[ωB97X-D3(BJ)] gaseous AlCl3(thf)⁺, doublet, cation of: trichloro(tetrahydrofuran)aluminium: largest chlorine–aluminum–oxygen bond angle = 111 °